Simulation summary

optB88-vdW on rev-vdW-DF2 geometries gives an ordered monolayer of the alkyne C10H18 (R-C≡CH → RCC* + ½ H2, R = octyl) on adsorbate-free Pt(111) surface (grafting density 3.75 molecules/nm², 1 per simulation cell) (remark: this kind of calculation missed its lab check; such changes were mostly too negative; noisy by about 0.05 eV) a change in work function on coating of -2.32 eV.